DFT results

compound & space group & case & theory & remark & result \\
\hline
amorphous InGaZnO4 generated with a cooling rate of 270 K/ps & - & In atom (neighbours O at 2.17, 2.17, 2.17, 2.26, 2.28 and 2.32 Å; nearest metal Zn at 3.19 Å), undefected host, quenched structure no. 8 & HSE06 ΔSCF on r2SCAN geometries & not checked against measurements; a learned potential made the glass & ΔEB(In 3d) with respect to the pristine-film In average -0.05 eV \\
a-In-Zn-O (cation ratio In:Zn = 1:1) & - & In atom (with a share of the trapped electrons; neighbours O at 2.10, 2.17, 2.24, 2.37 and 2.49 Å; nearest metal In at 3.07 Å; 1.82 Å from the defect) at an O vacancy holding one H (charge -1; as H on metal; the missing O was bonded to 2 In and 1 Zn; nearest metals In at 1.6 Å, In at 1.8 Å, Zn at 2.3 Å, In at 3.2 Å and In at 3.3 Å) & r2SCAN ΔSCF & not checked against measurements; a learned potential made the glass; the structure isn't a minimum in HSE06; it may ionize in a larger cell; metals trap two of the electrons, and in HSE06 such forms are almost never as stable as charge +1; without the cell's charged background, about 0.2 eV higher per unit of positive charge & ΔEB(In 3d) with respect to the pristine-film In average -0.01 eV \\
bixbyite In2O3 & Ia-3 & point defect Ni_In, charge +1, on the In site with 6 O at 2.18 Å, atom: In with 6 O at 2.11 to 2.23 Å, 3.8 Å from the defect & HSE06 ΔSCF on r2SCAN geometries & such values missed their lab check, which had only other elements & In 3d BE shift referenced to the same crystallographic site in the pristine host 0.35 eV; In 3d XPS chemical shift vs. the mean of all indium sites in the defect-free crystal 0.36 eV \\
amorphous InGaZnO_x (In/Ga/Zn molar ratio 2/1/3) & - & random atom, non-defective & r2SCAN ΔSCF & not checked against measurements; a learned potential made the glass & highest of 4 site-resolved indium 3d binding-energy shifts, with the indium mean in the defect-free film taken as zero 0.31 eV; In 3d ΔBE spread (1σ over 4 sites) 0.25 eV; O 1s XPS binding-energy shift from the element's mean in the defect-free film (16-site average) 0.04 eV; O 1s core-level shift (CLS) from the mean O 1s BE of the defect-free film, minimum across 16 sites -1.12 eV; highest of 16 site-resolved oxygen 1s binding-energy shifts, with the oxygen mean in the defect-free film taken as zero 0.74 eV; O 1s ΔBE spread (1σ over 16 sites) 0.46 eV \\
amorphous In-Ga oxide (In:Ga = 1:1) & - & In atom (with a share of the trapped electrons; neighbours O at 2.08, 2.11 and 2.26 Å; nearest metal Ga at 2.65 Å; 3.22 Å from the defect) at interstitial H (charge -1; as a hydroxyl; nearest metals Ga at 2.5 Å, Ga at 2.5 Å, Ga at 2.5 Å, In at 2.5 Å and Ga at 3.1 Å) & HSE06 ΔSCF on r2SCAN geometries & not checked against measurements; a learned potential made the glass; metals trap two of the electrons, and in HSE06 such forms are almost never as stable as charge +1; includes a lasting rearrangement of the glass; without the cell's charged background, about 0.2 eV higher per unit of positive charge & ΔEB(In 3d) with respect to the pristine-film In average -0.36 eV \\
pseudomorphic In0.5Al0.5As layer on an In0.5Ga0.5As(001) substrate & - & In atom (bonded to 4 As at 2.62 Å; 0.7 Å into the In0.5Al0.5As from the interface) in a stack & r2SCAN ΔSCF on HSE06 geometries & atoms' shifts narrowly missed their lab check; one small model of the interface; the alloy is an ordered stand-in; includes this model's interface dipole & In 3d XPS peak shift toward higher binding energy from the average position inside the In0.5Ga0.5As 0.06 eV \\
amorphous In-Zn oxide (In:Zn = 1:2) & - & metal with a share of the trapped electrons at interstitial H (charge -1; with two electrons trapped on metals) & LAK ΔSCF on r2SCAN geometries & not checked against measurements; a learned potential made the glass; without the cell's charged background, about 0.2 eV higher per unit of positive charge; most sites may ionize in a larger cell; some sites include a lasting rearrangement of the glass; most sites are probably less stable than at charge +1 & avg. ΔBE(In 3d) (9 In sites, vs. mean In BE of the defect-free film) -0.21 eV; In 3d BE shift vs. the defect-free film's In mean (lowest of 9 In sites) -0.59 eV; XPS binding-energy shift of In 3d from the indium average in the defect-free film (highest value among 9 sites where the probed atom is In) 0.30 eV \\
amorphous InGaZnO_x (In/Ga/Zn molar ratio 4/1/1) & - & In atom (neighbours O at 2.10, 2.15, 2.25, 2.28 and 2.29 Å; H at 2.09 Å; nearest metal Zn at 3.14 Å; 2.09 Å from the defect) at an O vacancy holding two H (charge 0; as two H on metals; the missing O was bonded to 3 In and 1 Ga; nearest metals In at 2.2 Å, In at 2.2 Å, In at 2.2 Å, Ga at 2.3 Å and In at 3.1 Å) & HSE06 ΔSCF on r2SCAN geometries & not checked against measurements; a learned potential made the glass & ΔEB(In 3d) with respect to the pristine-film In average 0.20 eV \\